DFT results

| Formula | Symmetry | Case | Theory | Remark | Conduction-band effective mass [m0] |
|---|---|---|---|---|---|
| Sr2CPNIBr | Pm | on the lattice of Ba2CPNIBr | HLE17 | doubtful | 2.54 |
| Ru2As3P | Pm | - | TASK | - | 0.64 |